First-principles data

Q: What does GGA-PBEsol give for H substituting for N (site 1 of 5) in Hf2TiV2N5 (hafnium titanium vanadium nitride) (R3m) (substituted fraction x = 1/20) (remark: doubtful: the cells may be in different spin or electronic states, so their differences needn't come from the stated change)?
A: The total spin magnetic moment of the cell is 0.558 Bohr magnetons.